Simulation summary

GGA-PBE predicts that rhombohedral Y2Cr17C3 [R-3m] has an energy of formation of 0.0 eV/atom.
RPBE gives tetragonal Cu3Mg2CdAs4 [P-42m] (remark: without LO-TO splitting) a top optical phonon of 267 cm-1.